DFT results

[r2SCAN] H_i in a melt-quenched a-InGaZnO4 model, dT/dt = -3 K/ps during the quench, charge -1, with H bonded to Zn at 1.61 Å, Zn at 1.92 Å, and 2.48 Å from the nearest O (remark: a learned potential made the glass; this method's wavenumbers just missed their lab check): highest harmonic wavenumber of H = 1645 cm-1, Bader charge of H = -0.45 e
[rev-vdW-DF2 on r2SCAN+rVV10 geometries] low-density amorphous form of SiO2, one Kr atom (remark: not checked against measurements; the glass is a bond-switching model): barrier to permeation (highest point of the easiest path through the glass, relative to the free gas, median over 5 cells) = 0.23 eV, barrier to diffusion (highest point of the easiest path through the glass, relative to the lowest site, median over 5 cells) = 0.51 eV